{"compound": "4H-silicon carbide", "system": "Ru atom occupying a C lattice site, 4H phase, k-type C position, uncharged, defect conc. 1E20/cm3", "method": "HSE06 (partly with r2SCAN force constants) + T-matrix and Boltzmann transport", "remark": "the same calculation in r2SCAN missed its lab check; from a small supercell, whose images affect the defect strongly; rough, as it relaxed to another structure than r2SCAN's; that move may be an artifact of one k-point", "mean phonon scattering rate at 2 THz due solely to defect-induced IFC changes [ns⁻¹]": 0.19, "mean phonon scattering rate at 3 THz due solely to defect-induced IFC changes [ns⁻¹]": 1.1, "mean phonon scattering rate at 4 THz due solely to defect-induced IFC changes [ns⁻¹]": 6.6, "mean phonon scattering rate at 6 THz due solely to defect-induced IFC changes [ns⁻¹]": 72, "mean phonon scattering rate at 8 THz due solely to defect-induced IFC changes [ns⁻¹]": 130, "mean phonon scattering rate at 12 THz due solely to defect-induced IFC changes [ns⁻¹]": 140}